HSE06+D3(BJ) run on CrIrTe in Cmcm, at 4 GPa finished: N(E) within ~0.2 eV of EF = 0.249 states/eV per atom
RPA@r2SCAN run on cubic MoCr₄In in F4̄3m finished: E_f = 0.13 eV/atom
HSE06 hybrid DFT run on monoclinic PbCdSn₂Se₄ in P2/m finished: E_f = -0.48 eV/atom
r2SCAN meta-GGA run on tetragonal SrMnZnAs in P4/nmm finished: N(E) within ~0.2 eV of EF = 0.493 states/eV per atom, spin polarization ratio near the Fermi energy = -20.25 %, largest on-site spin moment = 2.340 μB
HSE06 hybrid DFT run on Sc4BiSe3 in Pmmm, +2.4% uniaxial strain along [010] finished: N(E) within ~0.2 eV of EF = 0.457 states/eV per atom, elastic strain energy = 6.737 meV atom⁻¹, stress along the uniaxial loading direction (positive for tension) = 3.881 GPa
DFT (PBEsol) run on Hf2WAl2Ga in C2/m, +6.75% shear strain between [001] and [010] finished: N(E) within ~0.2 eV of EF = 0.635 states/eV per atom, elastic strain energy = 20.48 meV atom⁻¹, stress in shear = 5.604 GPa
PBEsol+DMFT run on tetragonal Ti₂InSi in P4/mmm finished: calculated VBM–CBM gap = 0.00 eV
r2SCAN+D3(BJ) run on orthorhombic InTe₂ in Cmcm (remark: doubtful: it relaxed to a cell whose proportions differ from the given one's by over 8%) finished: E_f = -0.29 eV/atom